Relaxed structures from a DFT study of interstitial H in amorphous In-Sn-Zn oxide (In:Sn:Zn = 1:1:1)

They can include metastable forms and reference structures, such as a clean host or a free molecule. Learned potentials proposed many of the starting structures, and made any amorphous part.

A periodic cell (HIn20O90Sn20Zn20, charge +1), relaxed in r2SCAN:
151
Lattice="12.4666 0 0 0 12.4666 0 0 0 12.4666" pbc="T T T"
In 11.9 2.088 0
Sn 5.676 3.13 0.026
Zn 0.948 5.211 0.126
In 2.666 8.23 0.104
O 4.404 9.293 0.122
O 7.237 9.649 0.283
Sn 10.166 10.971 0.311
O 12.152 10.803 0.392
O 11.544 5.378 0.564
O 9.053 6.652 0.565
Sn 11.052 7.334 0.787
Zn 1.284 11.799 0.805
O 5.748 12.135 0.753
O 4.104 2.121 0.887
O 5.261 4.912 0.99
Zn 2.225 2.552 1.136
O 0.568 7.886 1.055
In 8.809 1.471 1.223
O 10.447 2.731 1.321
Zn 8.038 8.168 1.26
O 10.107 9.155 1.355
O 8.68 11.784 1.38
O 0.852 1.172 1.501
O 6.757 2.233 1.529
O 1.784 4.388 1.704
Zn 3.455 5.523 1.689
O 2.059 10.291 1.917
Sn 6.843 10.816 1.942
Zn 6.844 5.452 1.968
In 10.314 4.639 2.138
O 3.121 7.489 2.149
Sn 5.293 1.022 2.339
O 6.553 7.227 2.486
Zn 4.85 8.209 2.543
O 8.24 4.436 2.651
O 5.021 10.096 2.707
O 10.62 6.685 2.764
Sn 1.362 8.423 2.814
O 3.517 0.346 2.856
O 7.882 9.433 2.981
Zn 9.844 9.679 3.3
O 8.809 1.412 3.374
Sn 3.299 10.945 3.416
O 11.868 3.983 3.518
O 6.47 12.182 3.491
O 11.564 12.322 3.592
In 0.73 1.133 3.668
O 5.385 2.53 3.737
Sn 1.315 4.667 3.656
O 0.807 6.625 3.709
O 12.104 9.111 3.726
O 3.361 4.956 3.788
O 2.06 2.706 3.937
In 7.582 2.985 4.003
O 2.507 9.224 4.284
In 7.22 7.987 4.392
Sn 11.436 7.271 4.524
O 1.664 11.882 4.579
Sn 10.007 0.532 4.676
O 5.004 7.943 4.7
Zn 12.389 10.827 4.67
O 9.56 11.048 4.741
Sn 3.848 3.065 4.85
O 9.656 8.241 4.835
Zn 4.206 6.209 4.998
O 9.416 3.422 5.15
Zn 6.323 11.277 5.323
O 4.28 10.959 5.351
O 11.813 1.787 5.48
Sn 11.327 3.837 5.464
O 0.842 4.476 5.731
O 10.711 5.778 5.738
O 7.186 6.478 5.897
Sn 3.722 9.018 5.892
O 6.976 3.053 6.013
O 4.597 4.563 5.971
O 7.238 9.457 5.965
O 0.229 7.492 6.157
O 3.535 1.704 6.298
In 9.413 9.673 6.346
O 9.073 0.942 6.409
In 2.697 12.161 6.44
O 3.171 7.086 6.487
O 11.819 10.331 6.497
Zn 9.001 6.127 6.556
Sn 8.785 2.885 7.041
O 2.252 9.996 6.958
Sn 6.246 4.673 7.1
In 1.263 5.798 7.262
O 6.461 11.832 7.271
H 11.269 6.004 7.376
Sn 0.636 8.952 7.379
O 10.765 3.438 7.487
In 6.886 8.018 7.572
O 1.031 0.215 7.67
In 12.255 1.863 7.692
O 8.187 4.732 7.719
O 9.076 7.829 7.746
O 4.785 9.018 7.689
Zn 8.197 12.454 7.925
O 9.415 10.826 8.037
Zn 4.145 2.118 8.084
O 5.67 6.355 8.147
O 11.737 6.083 8.246
O 3.757 11.982 8.345
O 5.533 3.336 8.419
In 11.445 11.344 8.379
Sn 3.764 7.044 8.465
O 1.687 7.57 8.528
O 2.847 5.18 8.611
Sn 5.402 10.819 8.598
O 0.671 3.463 8.691
O 10.815 0.791 8.826
O 8.301 2.065 8.84
O 11.77 9.121 8.874
O 6.93 9.359 9.269
In 10.422 7.549 9.363
O 2.872 1.889 9.577
In 11.366 4.402 9.6
In 2.08 12.327 9.601
Zn 6.744 2.788 9.788
Zn 8.593 10.297 9.784
O 9.718 5.703 10.028
O 0.322 11.417 9.965
O 8.137 12.17 10.014
Sn 2.15 3.808 10.081
O 4.269 7.599 10.274
Sn 9.535 1.255 10.373
Zn 1.014 7.141 10.373
O 0.723 5.273 10.601
O 5.399 11.07 10.579
O 10.794 2.819 10.768
O 1.679 8.857 10.921
O 5.553 1.688 11.027
O 10.068 10.109 10.979
O 3.949 3.945 11.089
In 12.298 9.726 11.058
O 6.806 4.218 11.204
O 11.492 7.708 11.224
In 5.939 8.927 11.215
Zn 6.739 0.139 11.377
Zn 3.643 1.47 11.404
In 8.218 5.729 11.373
In 4.778 5.84 11.371
O 6.564 6.956 11.566
O 8.11 1.712 11.729
O 2.674 12.234 11.735
O 1.316 2.861 11.788
O 10.522 0.437 12.048
O 2.837 6.163 12.281
Zn 4.207 11.159 12.254

A periodic cell (HIn20O90Sn20Zn20, charge +1), relaxed in HSE06:
151
Lattice="12.4666 0 0 0 12.4666 0 0 0 12.4666" pbc="T T T"
In 11.89 2.091 0.009
Sn 5.725 3.116 0.053
Zn 0.934 5.193 0.135
In 2.651 8.221 0.123
O 4.361 9.307 0.054
O 7.199 9.63 0.292
O 12.158 10.815 0.347
Sn 10.18 10.975 0.299
O 11.532 5.392 0.583
O 9.046 6.67 0.56
Sn 11.046 7.342 0.797
Zn 1.291 11.8 0.798
O 5.751 12.137 0.752
O 4.127 2.136 0.886
O 5.269 4.892 0.989
Zn 2.229 2.549 1.128
O 0.556 7.89 1.083
In 8.825 1.451 1.237
O 10.442 2.733 1.326
Zn 8.03 8.173 1.274
O 10.12 9.172 1.356
O 8.687 11.768 1.361
O 0.853 1.172 1.51
O 6.775 2.212 1.543
O 1.776 4.381 1.722
Zn 3.445 5.514 1.695
O 2.047 10.296 1.937
Sn 6.832 10.809 1.929
Zn 6.841 5.449 1.99
In 10.319 4.64 2.149
O 3.114 7.495 2.154
Sn 5.299 1.011 2.335
O 6.55 7.22 2.513
Zn 4.838 8.205 2.594
O 8.246 4.426 2.658
O 5.008 10.096 2.68
O 3.532 0.332 2.844
O 10.625 6.69 2.769
Sn 1.362 8.422 2.828
O 7.869 9.437 2.984
Zn 9.83 9.687 3.307
O 8.828 1.4 3.39
Sn 3.301 10.942 3.413
O 11.863 4 3.532
O 6.466 12.167 3.472
O 11.582 12.334 3.631
In 0.752 1.122 3.67
O 5.391 2.513 3.734
Sn 1.308 4.663 3.666
O 0.811 6.623 3.727
O 3.347 4.948 3.799
O 12.127 9.106 3.75
O 2.053 2.708 3.962
In 7.607 2.973 4.007
O 2.53 9.22 4.274
In 7.211 7.991 4.398
Sn 11.442 7.273 4.525
O 1.687 11.889 4.584
Sn 10.025 0.539 4.697
O 4.999 7.947 4.717
Zn 12.404 10.828 4.693
Sn 3.857 3.063 4.831
O 9.675 8.249 4.845
O 9.583 11.057 4.761
Zn 4.195 6.206 5.01
O 9.427 3.42 5.158
O 4.276 10.953 5.342
Zn 6.309 11.277 5.325
O 11.803 1.796 5.488
Sn 11.329 3.839 5.471
O 0.83 4.487 5.736
O 10.723 5.781 5.735
O 4.63 4.549 5.939
O 7.195 6.483 5.883
Sn 3.715 9.024 5.897
O 7 3.058 6.003
O 7.246 9.443 5.966
O 0.213 7.515 6.17
O 3.558 1.716 6.283
In 9.402 9.671 6.343
O 9.089 0.953 6.42
In 2.712 12.173 6.443
Zn 9.008 6.145 6.548
O 3.162 7.092 6.484
O 11.838 10.354 6.532
O 2.242 9.99 6.933
Sn 8.794 2.891 7.043
Sn 6.268 4.683 7.069
In 1.247 5.841 7.229
O 6.46 11.809 7.278
H 11.271 5.982 7.376
Sn 0.636 8.967 7.393
O 10.765 3.432 7.485
In 6.882 8.02 7.571
O 1.074 0.267 7.665
In 12.24 1.85 7.694
O 8.192 4.736 7.695
O 4.785 9.023 7.678
O 9.063 7.828 7.762
Zn 8.194 12.457 7.922
O 9.407 10.812 8.029
Zn 4.128 2.2 8.062
O 5.657 6.361 8.087
O 11.734 6.057 8.244
O 3.745 11.935 8.339
O 5.553 3.372 8.4
Sn 3.755 7.008 8.447
In 11.414 11.323 8.401
O 1.692 7.58 8.516
O 2.798 5.174 8.577
Sn 5.392 10.805 8.591
O 0.632 3.417 8.742
O 8.32 2.094 8.849
O 10.829 0.773 8.853
O 11.754 9.083 8.868
O 6.912 9.343 9.275
In 10.426 7.519 9.355
O 2.875 1.908 9.558
In 11.357 4.387 9.606
In 2.085 12.348 9.582
Zn 6.75 2.826 9.781
Zn 8.572 10.308 9.781
O 0.376 11.335 9.886
O 9.714 5.697 10.04
O 8.149 12.191 9.994
Sn 2.12 3.808 10.075
O 4.262 7.544 10.244
Sn 9.535 1.26 10.381
Zn 1.018 7.129 10.355
O 0.715 5.27 10.606
O 5.424 11.077 10.558
O 10.781 2.818 10.78
O 5.574 1.723 11.033
O 1.655 8.822 10.951
In 12.292 9.71 11.043
O 10.064 10.139 10.97
O 3.911 3.955 11.057
O 6.838 4.209 11.241
O 11.453 7.72 11.238
In 5.918 8.91 11.211
Zn 6.744 0.152 11.363
Zn 3.657 1.523 11.381
In 8.212 5.75 11.377
In 4.755 5.822 11.385
O 6.538 6.94 11.545
O 2.682 12.273 11.703
O 8.126 1.683 11.753
O 1.294 2.873 11.798
O 10.536 0.44 12.047
Zn 4.212 11.181 12.211
O 2.841 6.164 12.306

A periodic cell (HIn20O90Sn20Zn20, charge +1), relaxed in r2SCAN:
151
Lattice="12.4666 0 0 0 12.4666 0 0 0 12.4666" pbc="T T T"
In 11.965 1.992 0.029
Sn 5.572 3.099 0.101
O 12.156 10.89 0.063
O 4.387 9.281 0.211
O 7.169 9.628 0.318
Sn 10.157 11.01 0.294
O 11.365 5.375 0.416
Zn 0.987 5.641 0.454
O 8.934 6.653 0.739
Sn 10.932 7.393 0.83
Zn 1.265 11.728 0.775
O 5.676 12.055 0.792
O 4.079 1.994 0.991
O 0.548 7.591 1.048
In 8.803 1.566 1.113
Zn 2.231 2.582 1.12
O 10.486 2.793 1.217
O 5.313 4.772 1.204
Zn 7.911 8.16 1.323
O 8.618 11.837 1.293
O 10.177 9.251 1.401
O 0.886 1.106 1.488
O 6.756 2.111 1.468
O 1.785 4.412 1.709
Zn 3.566 5.496 1.699
O 2.029 10.289 1.921
Sn 6.876 10.831 1.978
Zn 6.816 5.441 2.138
O 3.138 7.478 2.057
Zn 4.848 8.335 2.064
In 10.276 4.635 2.155
Sn 5.282 0.986 2.38
O 6.43 7.24 2.491
O 8.227 4.345 2.611
Sn 1.436 8.352 2.729
O 10.701 6.65 2.772
O 5.073 10.074 2.803
O 3.523 0.312 2.959
O 7.909 9.395 2.981
O 8.886 1.441 3.276
O 11.891 4.041 3.423
Zn 9.879 9.64 3.354
Sn 3.297 10.911 3.435
O 11.572 12.058 3.399
O 6.516 12.189 3.517
In 0.716 1.026 3.596
Sn 1.357 4.623 3.689
O 12.193 9.011 3.664
O 5.42 2.499 3.763
O 3.403 4.918 3.802
O 0.923 6.602 3.78
O 2.077 2.656 3.915
In 7.608 2.913 4.025
O 2.538 9.187 4.249
In 7.081 8.023 4.384
Sn 10.068 0.442 4.51
Sn 11.544 7.232 4.566
Zn 12.439 10.713 4.605
O 1.642 11.854 4.628
O 9.508 11.01 4.752
Sn 3.86 3.05 4.856
O 5.016 7.919 4.902
O 9.787 8.219 4.884
O 11.695 1.669 5.011
Zn 4.258 6.185 4.97
O 9.385 3.596 5.112
Sn 11.36 3.653 5.332
Zn 6.316 11.285 5.33
O 4.266 11.008 5.374
O 0.817 4.38 5.718
O 10.903 5.713 5.822
O 7.244 6.454 5.836
Sn 3.719 9.098 5.885
O 7.007 3.02 6.038
O 4.614 4.551 6.007
O 7.24 9.485 5.954
O 9.163 0.985 6.274
O 3.567 1.72 6.33
H 2.088 7.119 6.275
O 0.308 7.497 6.271
Zn 9.088 6.102 6.447
O 3.072 7.104 6.405
In 9.432 9.643 6.387
O 11.828 10.274 6.442
In 2.615 12.251 6.466
O 2.202 9.981 6.927
Sn 8.864 2.909 6.992
Sn 6.287 4.659 7.119
O 10.907 3.293 7.319
O 6.443 11.856 7.283
In 0.29 5.569 7.373
In 6.832 8.021 7.51
Sn 0.612 9 7.594
Zn 8.191 0.076 7.738
O 8.249 4.74 7.69
O 8.966 7.817 7.695
O 4.727 9.019 7.692
O 0.9 0.508 7.752
O 9.432 10.989 7.983
Zn 4.144 2.218 8.11
O 5.583 6.407 8.059
In 11.528 11.568 8.053
O 3.714 11.952 8.306
In 12.248 2.223 8.509
O 5.627 3.322 8.481
Sn 3.676 7.089 8.523
O 1.653 7.388 8.481
O 1.03 3.847 8.59
Sn 5.365 10.814 8.578
O 8.351 1.947 8.734
O 11.485 8.931 8.797
O 11.693 6.057 9.038
O 10.938 0.701 9.125
O 6.927 9.43 9.225
O 0.628 10.801 9.285
O 3.4 5.288 9.382
In 10.138 7.424 9.375
O 2.855 1.894 9.55
In 2.059 12.288 9.562
Zn 8.586 10.456 9.709
Zn 6.826 2.726 9.889
O 9.357 5.674 10.249
Zn 0.725 6.971 10.197
Sn 2.189 3.836 10.269
O 4.206 7.835 10.282
O 8.112 12.248 10.311
Sn 9.508 1.325 10.397
O 11.147 2.787 10.546
O 5.289 11.022 10.576
In 11.201 4.843 10.785
In 12.1 9.658 10.817
O 1.41 8.633 10.892
O 0.854 5.213 11.018
O 9.982 10.161 10.975
O 5.596 1.619 11.104
In 4.716 5.697 11.085
O 6.495 4.301 11.176
In 5.913 8.947 11.183
O 11.197 7.688 11.292
Zn 3.6 1.479 11.393
Zn 6.567 12.439 11.425
O 3.843 3.682 11.456
O 8.306 2.333 11.596
In 7.94 5.706 11.644
O 6.351 6.973 11.625
O 1.361 2.556 11.724
O 2.618 12.176 11.66
O 10.421 0.528 12.123
O 3.06 6.104 12.313
In 2.765 8.119 12.254
Zn 4.129 11.146 12.302

A periodic cell (HIn20O90Sn20Zn20, charge +1), relaxed in HSE06:
151
Lattice="12.4666 0 0 0 12.4666 0 0 0 12.4666" pbc="T T T"
In 11.957 1.966 0.01
Sn 5.588 3.113 0.121
O 4.387 9.278 0.19
O 12.127 10.816 0.229
O 7.143 9.626 0.33
Sn 10.143 10.991 0.292
O 11.337 5.369 0.38
Zn 0.966 5.645 0.448
O 8.913 6.657 0.704
Sn 10.912 7.377 0.816
Zn 1.264 11.733 0.794
O 5.703 12.073 0.791
O 4.092 2.024 1.012
In 8.799 1.548 1.114
Zn 2.22 2.574 1.127
O 0.517 7.589 1.053
O 10.484 2.761 1.201
O 5.325 4.781 1.212
Zn 7.941 8.187 1.34
O 8.619 11.832 1.271
O 10.113 9.212 1.392
O 0.866 1.114 1.503
O 6.758 2.117 1.48
O 1.781 4.419 1.706
Zn 3.56 5.49 1.685
O 3.123 7.489 2.033
O 2.027 10.283 1.95
Sn 6.862 10.837 1.977
In 10.275 4.608 2.12
Zn 6.843 5.457 2.128
Zn 4.844 8.341 2.063
Sn 5.281 0.986 2.378
O 6.443 7.253 2.499
O 8.24 4.342 2.618
O 10.678 6.626 2.74
Sn 1.431 8.356 2.718
O 5.054 10.088 2.788
O 3.533 0.287 2.934
O 7.884 9.424 3.004
O 8.884 1.42 3.278
O 11.884 4.047 3.403
Zn 9.862 9.637 3.358
Sn 3.29 10.906 3.45
O 11.577 12.069 3.451
O 6.501 12.185 3.51
In 0.71 1.021 3.612
Sn 1.348 4.615 3.677
O 0.905 6.586 3.738
O 12.206 8.993 3.677
O 5.414 2.479 3.772
O 3.383 4.908 3.813
O 2.073 2.655 3.915
In 7.614 2.903 4.016
O 2.532 9.182 4.262
In 7.046 8.047 4.39
Sn 10.063 0.453 4.532
Sn 11.528 7.201 4.514
Zn 12.435 10.711 4.627
O 1.656 11.863 4.646
Sn 3.858 3.051 4.843
O 9.529 11.018 4.762
O 4.994 7.933 4.885
O 9.815 8.227 4.885
O 11.683 1.686 5.006
Zn 4.261 6.181 4.965
O 9.379 3.558 5.103
Sn 11.336 3.659 5.297
O 4.247 11 5.388
Zn 6.301 11.303 5.35
O 0.791 4.364 5.697
O 10.873 5.701 5.764
O 7.249 6.503 5.852
Sn 3.711 9.097 5.894
O 7.016 3.048 6.022
O 4.639 4.543 5.982
O 7.245 9.48 5.966
O 0.294 7.393 6.225
O 9.122 0.991 6.267
O 3.556 1.74 6.325
H 2.13 7.045 6.284
O 3.103 7.09 6.408
In 9.42 9.654 6.369
Zn 9.092 6.127 6.458
O 11.853 10.264 6.483
In 2.604 12.266 6.489
Sn 8.861 2.909 6.985
O 2.183 9.932 6.968
Sn 6.298 4.669 7.104
O 10.914 3.324 7.29
O 6.449 11.84 7.311
In 0.258 5.489 7.368
In 6.854 8.024 7.525
Sn 0.603 8.881 7.47
O 8.251 4.746 7.663
O 9.01 7.845 7.727
O 4.731 9.021 7.681
Zn 8.217 0.071 7.781
O 0.924 0.472 7.754
O 5.587 6.412 8.038
O 9.447 10.94 7.992
Zn 4.133 2.283 8.092
In 11.538 11.468 8.193
O 3.681 11.905 8.32
In 12.237 2.174 8.422
O 1.669 7.346 8.437
O 5.63 3.361 8.47
Sn 3.686 7.068 8.518
O 0.997 3.807 8.612
Sn 5.353 10.802 8.577
O 8.339 1.999 8.739
O 11.647 9.001 8.842
O 10.818 0.752 8.943
O 11.705 6.084 9.013
O 6.914 9.41 9.232
O 3.394 5.274 9.383
In 10.208 7.491 9.386
O 2.878 1.922 9.557
In 2.082 12.356 9.611
Zn 8.581 10.439 9.717
O 0.453 11.169 9.706
Zn 6.82 2.746 9.884
O 9.4 5.732 10.239
Zn 0.752 6.979 10.165
O 8.119 12.255 10.237
Sn 2.177 3.829 10.281
O 4.2 7.824 10.262
Sn 9.524 1.323 10.37
O 11.143 2.77 10.534
O 5.312 11.023 10.564
In 11.209 4.827 10.743
O 1.444 8.629 10.881
In 12.159 9.672 10.932
O 0.847 5.217 11.003
O 9.992 10.143 10.981
O 5.611 1.646 11.122
In 4.714 5.677 11.074
O 6.526 4.3 11.204
In 5.907 8.946 11.179
O 11.219 7.715 11.294
Zn 3.628 1.505 11.416
Zn 6.589 12.464 11.392
O 3.848 3.685 11.457
O 8.315 2.255 11.608
In 7.947 5.75 11.582
O 6.338 6.966 11.558
O 1.349 2.567 11.732
O 2.662 12.21 11.709
O 10.46 0.484 12.058
In 2.795 8.102 12.229
O 3.068 6.098 12.299
Zn 4.161 11.156 12.311

A periodic cell (HIn20O90Sn20Zn20, charge -1), relaxed in r2SCAN:
151
Lattice="12.4666 0 0 0 12.4666 0 0 0 12.4666" pbc="T T T"
Sn 5.614 3.164 0.106
O 7.231 9.603 0.296
O 12.189 10.771 0.302
Sn 10.202 10.991 0.343
O 11.402 5.353 0.36
Zn 1.014 5.718 0.393
O 8.921 6.694 0.622
Zn 1.326 11.741 0.739
O 5.81 12.147 0.682
Sn 10.887 7.372 0.77
O 4.103 2.024 0.964
O 0.501 7.618 1.03
Zn 2.244 2.614 1.109
In 8.844 1.527 1.238
O 10.549 2.702 1.206
O 8.633 11.819 1.291
O 5.288 4.691 1.35
Zn 7.889 8.128 1.391
O 10.111 9.22 1.421
O 0.908 1.108 1.463
O 6.763 2.13 1.496
Zn 3.57 5.537 1.643
O 1.792 4.457 1.661
O 2.046 10.242 1.854
Sn 6.83 10.788 1.911
Zn 6.901 5.441 2.014
O 3.164 7.561 2
In 10.323 4.585 2.063
Sn 5.28 0.999 2.361
O 8.286 4.275 2.506
O 4.942 10.049 2.462
O 6.571 7.172 2.624
O 10.652 6.607 2.682
Zn 4.872 8.138 2.678
Sn 1.392 8.367 2.702
O 3.509 0.249 2.8
O 7.794 9.432 3.043
O 8.801 1.37 3.346
Zn 9.761 9.699 3.325
O 11.904 3.97 3.377
Sn 3.295 10.874 3.381
O 11.495 12.096 3.418
O 6.424 12.109 3.465
In 0.648 1.053 3.558
Sn 1.334 4.651 3.645
O 0.857 6.613 3.713
O 12.159 9.018 3.668
O 5.388 2.469 3.771
O 2.058 2.668 3.828
O 3.362 4.971 3.795
In 7.587 2.972 4.002
O 2.533 9.165 4.225
Sn 11.434 7.211 4.46
In 7.226 7.907 4.541
O 1.603 11.854 4.542
Sn 10.031 0.464 4.608
Zn 12.362 10.732 4.604
O 5.018 7.97 4.708
Sn 3.818 3.087 4.802
O 9.663 8.218 4.756
O 9.458 11.019 4.777
Zn 4.206 6.208 5.05
O 11.704 1.668 5.061
O 9.388 3.395 5.088
Sn 11.336 3.676 5.308
O 4.253 10.964 5.29
Zn 6.314 11.26 5.334
O 10.751 5.646 5.56
O 7.274 6.064 5.554
O 0.794 4.406 5.688
Sn 3.712 9.062 5.91
O 6.993 2.98 6.011
O 4.573 4.529 5.993
O 7.248 9.364 6.108
O 12.463 7.412 6.237
O 3.468 1.754 6.26
O 9.115 0.914 6.374
Zn 9.069 6.037 6.422
O 3.212 7.16 6.447
In 9.442 9.605 6.367
In 2.49 12.27 6.399
O 11.771 10.279 6.451
O 2.122 9.977 6.9
Sn 8.837 2.857 7.009
Sn 6.344 4.718 6.963
O 6.422 11.938 7.198
O 10.872 3.33 7.291
In 0.442 5.599 7.39
Sn 0.583 8.853 7.405
O 9.099 7.748 7.534
O 0.857 0.453 7.72
O 8.268 4.706 7.67
O 4.739 9.174 7.686
O 5.716 6.467 7.903
Zn 8.196 12.443 7.873
Zn 4.12 2.335 7.981
In 7.001 8.139 7.985
O 9.368 10.812 8.071
O 3.558 12.024 8.188
In 11.46 11.35 8.297
In 12.18 2.139 8.366
O 5.59 3.431 8.368
Sn 3.738 7.008 8.382
O 1.633 7.306 8.405
Sn 5.264 10.997 8.512
O 0.952 3.792 8.579
O 10.718 0.716 8.848
O 8.303 2.059 8.824
O 11.686 9.083 8.854
O 11.694 6.127 8.982
O 3.394 5.226 9.277
O 6.72 9.813 9.347
In 10.033 7.395 9.425
O 2.913 1.97 9.498
In 2.032 12.442 9.567
Zn 6.753 2.88 9.778
Zn 8.566 10.359 9.869
O 0.365 11.352 9.884
O 4.45 7.635 10.114
O 7.943 7.751 10.051
Sn 2.181 3.835 10.211
O 9.444 5.441 10.239
Zn 0.73 7.029 10.166
H 5.1 11.614 10.18
O 8.104 12.243 10.167
Sn 9.536 1.297 10.368
O 11.165 2.688 10.513
In 11.283 4.779 10.703
O 1.534 8.635 10.887
O 0.885 5.231 10.956
In 12.218 9.659 10.956
O 10.071 10.199 11.006
O 5.6 1.727 11.062
In 4.669 5.688 11.058
O 6.544 4.343 11.152
In 6.138 8.712 11.161
O 11.244 7.7 11.253
Zn 3.632 1.574 11.378
In 7.888 6.018 11.365
O 3.82 3.742 11.477
Zn 6.9 0.376 11.558
O 8.236 1.989 11.724
O 1.385 2.56 11.687
O 2.689 12.284 11.671
O 10.515 0.447 12.042
O 4.43 9.56 12.028
O 6.126 6.851 12.127
O 3.023 6.202 12.282
In 2.925 8.247 12.309
Zn 4.242 11.362 12.292
In 12.003 1.916 12.434

A periodic cell (HIn20O90Sn20Zn20, charge -1), relaxed in HSE06:
151
Lattice="12.4666 0 0 0 12.4666 0 0 0 12.4666" pbc="T T T"
Sn 5.613 3.194 0.081
O 7.186 9.608 0.313
O 12.18 10.782 0.283
Sn 10.201 10.99 0.339
O 11.388 5.359 0.366
Zn 1.003 5.724 0.41
O 8.912 6.719 0.635
Zn 1.31 11.752 0.738
O 5.81 12.158 0.676
Sn 10.877 7.378 0.784
O 4.094 2.061 0.934
Zn 2.22 2.623 1.087
O 0.491 7.617 1.059
In 8.833 1.526 1.24
O 10.53 2.704 1.205
O 5.299 4.703 1.339
O 8.632 11.818 1.283
Zn 7.865 8.142 1.408
O 10.113 9.234 1.432
O 0.883 1.121 1.468
O 6.752 2.152 1.459
Zn 3.57 5.535 1.639
O 1.792 4.465 1.677
O 2.034 10.241 1.851
Sn 6.819 10.807 1.914
O 3.163 7.576 2.005
In 10.332 4.583 2.072
Zn 6.9 5.443 2.052
Sn 5.257 1.043 2.305
O 8.297 4.277 2.528
O 4.929 10.093 2.461
O 3.511 0.245 2.739
O 10.672 6.6 2.681
O 6.567 7.182 2.65
Zn 4.869 8.179 2.696
Sn 1.394 8.359 2.717
O 7.755 9.46 3.067
Zn 9.722 9.693 3.343
O 8.799 1.357 3.351
O 11.909 3.966 3.384
Sn 3.263 10.897 3.366
O 11.49 12.103 3.436
O 6.397 12.193 3.424
In 0.628 1.062 3.559
Sn 1.331 4.647 3.657
O 0.865 6.605 3.724
O 12.193 9.002 3.698
O 5.376 2.461 3.76
O 3.35 4.96 3.808
O 2.046 2.669 3.854
In 7.611 2.973 4.01
O 2.556 9.179 4.206
Sn 11.443 7.202 4.464
O 1.599 11.877 4.533
Sn 10.027 0.455 4.616
In 7.194 7.892 4.581
Zn 12.343 10.731 4.621
O 5.004 7.985 4.711
Sn 3.817 3.084 4.791
O 9.69 8.21 4.752
O 9.502 11.005 4.817
O 11.687 1.672 5.048
O 9.398 3.371 5.101
Zn 4.199 6.204 5.06
Sn 11.337 3.674 5.311
O 4.2 11.01 5.273
Zn 6.097 11.691 5.281
O 10.743 5.63 5.521
O 7.271 6.001 5.516
O 0.78 4.411 5.698
Sn 3.705 9.076 5.901
O 7.007 2.951 6
O 4.585 4.51 5.977
O 3.498 1.738 6.238
O 7.32 9.152 6.24
O 12.453 7.389 6.255
O 9.11 0.905 6.375
Zn 9.07 6.019 6.411
O 3.224 7.17 6.445
In 9.435 9.552 6.385
In 2.463 12.28 6.401
O 11.787 10.27 6.483
Sn 6.354 4.696 6.937
O 2.099 9.961 6.86
Sn 8.845 2.841 7.01
O 6.411 11.927 7.164
O 10.877 3.304 7.283
In 0.462 5.593 7.408
Sn 0.585 8.835 7.403
O 9.195 7.675 7.57
O 0.88 0.481 7.731
O 8.263 4.678 7.654
O 4.689 9.184 7.668
O 5.731 6.444 7.881
Zn 8.209 12.407 7.865
Zn 4.115 2.338 7.975
In 7.082 8.051 8.045
O 9.378 10.779 8.072
O 3.551 11.997 8.168
O 5.604 3.421 8.341
In 11.452 11.318 8.316
In 12.181 2.135 8.369
Sn 3.76 7.001 8.36
O 1.652 7.303 8.393
Sn 5.26 10.958 8.474
O 0.954 3.779 8.594
O 8.334 2.073 8.832
O 10.748 0.695 8.869
O 11.715 9.055 8.868
O 11.73 6.097 9.011
O 3.381 5.236 9.273
O 6.701 9.781 9.338
In 10.082 7.372 9.448
O 2.913 1.97 9.502
In 2.049 12.43 9.556
Zn 6.772 2.911 9.763
O 0.401 11.313 9.849
Zn 8.557 10.344 9.868
O 4.48 7.623 10.073
O 7.982 7.765 10.061
H 5.137 11.64 10.105
O 8.107 12.243 10.127
Sn 2.181 3.835 10.216
Zn 0.766 7.015 10.161
O 9.463 5.452 10.276
Sn 9.545 1.281 10.362
O 11.155 2.687 10.521
In 11.293 4.768 10.721
O 1.522 8.616 10.924
O 0.894 5.22 10.976
In 4.661 5.711 11.049
In 12.221 9.654 10.957
O 10.071 10.214 11.009
O 5.612 1.756 11.056
O 6.556 4.365 11.151
In 6.114 8.725 11.159
O 11.235 7.719 11.283
Zn 3.652 1.573 11.358
In 7.9 6.043 11.374
Zn 6.901 0.391 11.53
O 3.826 3.766 11.458
O 8.255 1.956 11.722
O 1.365 2.569 11.687
O 2.701 12.289 11.661
O 10.521 0.441 12.037
O 4.395 9.557 11.995
O 6.13 6.867 12.094
O 3.037 6.221 12.286
In 2.905 8.254 12.342
Zn 4.222 11.346 12.345
In 11.983 1.92 12.435
